- Ga2ZnSe2S2 in C2: r²SCAN centre of gravity of the occupied Se 4p states with respect to the top of the valence band -2.22 eV, sulfur 3p occupation number per atom 4.7, centre of gravity of the occupied S 3p states with respect to the top of the valence band -2.63 eV
- ZnNdCsTe3 in Cmcm: r2SCAN+rVV10 centre of gravity of the occupied Te 5s states with respect to the top of the valence band -10.45 eV, tellurium 5p occupation number per atom 4.8, centre of gravity of the occupied Te 5p states with respect to the top of the valence band -1.76 eV
- Ag5LaCl8 in I-4: r²SCAN centre of gravity of the occupied Cl 3p states with respect to the top of the valence band -2.97 eV
- AsPoBr in P3m1: r2SCAN+rVV10 centre of gravity of the occupied Br 4p states with respect to the top of the valence band -2.79 eV
- GaPoI in Pnnm: r2SCAN+rVV10 centre of gravity of the occupied I 5p states with respect to the top of the valence band -1.82 eV
- TlLiCs2Cl6 in Fm-3m: r2SCAN+rVV10 centre of gravity of the occupied Cl 3p states with respect to the top of the valence band -1.02 eV
- K2Tl3AgBr6 in C2/m: r2SCAN+rVV10 centre of gravity of the occupied Ag 4d states with respect to the top of the valence band -2.00 eV, bromine 4p occupation number per atom 5.5, centre of gravity of the occupied Br 4p states with respect to the top of the valence band -1.97 eV
- PbAgNaCl4 in Imma: r2SCAN+rVV10 centre of gravity of the occupied Cl 3p states with respect to the top of the valence band -2.34 eV